With transition-state theory on r²SCAN+rVV10, we obtain for the reaction Si-O + H2O → Si-OH + H-O of one molecule with one Si-O bond in amorphous ZrSiO4 network (for cleavage of one typical Si–O bond of length 1.67 Å, Si center bound to 4 O, departing O bound to 1 Si and 2 Zr, angles at O of 126° and 129° to the bond) (remark: not checked against measurements; a learned potential made the glass; other bonds change too; the search is unsure in glasses with a metal; the attacked bond doesn't fully break; no tunnelling or back reaction) a common logarithm of the rate per bond in s⁻¹ at sorption equilibrium with 1 bar of gas at 400 °C of -3.7 and a common logarithm of the rate per bond in s⁻¹ at sorption equilibrium with 1 bar of gas at 900 °C of 0.1.
With transition-state theory on r²SCAN+rVV10, we obtain for the reaction P-O + NH3 → P-NH2 + H-O of one molecule with one P-O bond in phosphosilicate glass (PSG) with P:Si = 1:8 (Si32P4O74 model) (single reaction site chosen for low E_product, 1.58 Å bond, first shell of attacked P: 4 O, of leaving O: 1 P and 1 Si, θ(P–O–Si) = 147°) (remark: not checked against measurements; the glass is a bond-switching model; other bonds change too; may be several orders of magnitude too high; the highest of 2 saddles; the H passes by way of another atom; a higher saddle may lie on the way; no tunnelling or back reaction) a common logarithm of the rate per bond in s⁻¹ at sorption equilibrium with 1 bar of gas at 25 °C of -13.7.
Calculations on the reaction P=O + H2O → P(OH)-OH of one molecule with one P=O bond in BPSG (Si28B6P4O75 model, Si:B:P = 14:3:2) (at one 1.45 Å double bond between the attacked P (bonded to 4 O) and O (bonded to 1 P), selected for its low transition state) with transition-state theory on r²SCAN+rVV10 (remark: not checked against measurements; the glass is a bond-switching model; other bonds change too; the highest of 2 saddles; rough, as the saddle's unstable mode wasn't resolved; a higher saddle may lie on the way; no tunnelling or back reaction) yield a common logarithm of the rate per bond in s⁻¹ at sorption equilibrium with 1 bar of gas at 400 °C of -1.1 and a common logarithm of the rate per bond in s⁻¹ at sorption equilibrium with 1 bar of gas at 900 °C of 1.3.
Calculations on the reaction As-Se + H2O → As-OH + H-Se of one molecule with one As-Se bond in amorphous As2Se3 (at one 2.52 Å bond picked for a low transition state, with the attacked As bonded to 3 Se, and the leaving Se to 2 As at an angle of 87° to the bond) with transition-state theory on r²SCAN+rVV10 (remark: not checked against measurements; a learned potential made the glass; may be several orders of magnitude too high; includes a lasting rearrangement of the glass; no tunnelling or back reaction) yield a common logarithm of the rate per bond in s⁻¹ at sorption equilibrium with 1 bar of gas at 25 °C of -1.9.
Calculations on the reaction Si-O + H2O → Si-OH + H-O of one molecule with one Si-O bond in amorphous La2Si2O7 network (at one 1.59 Å bond chosen for a low-energy saddle point, where the Si under attack has 4 O neighbours and the leaving O has 1 Si and 2 La, its other bonds lying at 105° and 141° to this one) with transition-state theory on r²SCAN+rVV10 (remark: not checked against measurements; a learned potential made the glass; other bonds change too; may be several orders of magnitude too high; the search is unsure in glasses with a metal; rough, as the saddle's unstable mode wasn't resolved; the attacked bond doesn't fully break; a higher saddle may lie on the way; no tunnelling or back reaction) yield a common logarithm of the rate per bond in s⁻¹ at sorption equilibrium with 1 bar of gas at 25 °C of 0.0.
Calculations on the reaction Si-Si + NH3 → Si-NH2 + H-Si of one molecule with one Si-Si bond in a-Si:H with 10 at.% H (H12Si108 model) (reaction at one typical bond 2.36 Å long, with 4 Si around the attacked silicon and 4 Si around the outgoing one, whose remaining bonds lie 88°, 102° and 111° from the reacting bond) with transition-state theory on r²SCAN+rVV10 (remark: not checked against measurements; a learned potential made the glass; other bonds change too; some cells of the glass have a lower form; a higher saddle may lie on the way; no tunnelling or back reaction) yield a common logarithm of the rate per bond in s⁻¹ at sorption equilibrium with 1 bar of gas at 400 °C of -19.1 and a common logarithm of the rate per bond in s⁻¹ at sorption equilibrium with 1 bar of gas at 900 °C of -8.6.
With transition-state theory on r²SCAN+rVV10, we obtain for the reaction B-N + NH3 → B-NH2 + H-N of one molecule with one B-N bond in SiBCN (amorphous, 8 at% H, model formula Si28B24N54C8H10) (for one 1.45 Å bond taken as typical, between an attacked B with 2 N and 1 C nearest neighbours and a leaving N with 1 B and 2 Si at 104° and 116° to the bond) (remark: not checked against measurements; the glass is a bond-switching model; other bonds change too; this glass's gap and easiest reactions may be those of defects; the attacked bond doesn't fully break; no tunnelling or back reaction) a common logarithm of the rate per bond in s⁻¹ at sorption equilibrium with 1 bar of gas at 400 °C of -12.2 and a common logarithm of the rate per bond in s⁻¹ at sorption equilibrium with 1 bar of gas at 900 °C of -4.4.
Calculations on the reaction Si-Si + NH3 → Si-NH2 + H-Si of one molecule with one Si-Si bond in SiOₓ (amorphous, x = 1.5, cell formula Si44O66) (reaction at one typical bond 2.33 Å long, with 3 O and 1 Si around the attacked silicon and 1 O and 3 Si around the outgoing one, whose remaining bonds lie 104°, 108° and 114° from the reacting bond) with transition-state theory on r²SCAN+rVV10 (remark: not checked against measurements; the glass is a bond-switching model; other bonds change too; the highest of 2 saddles; no tunnelling or back reaction) yield a common logarithm of the rate per bond in s⁻¹ at sorption equilibrium with 1 bar of gas at 400 °C of -13.0 and a common logarithm of the rate per bond in s⁻¹ at sorption equilibrium with 1 bar of gas at 900 °C of -5.2.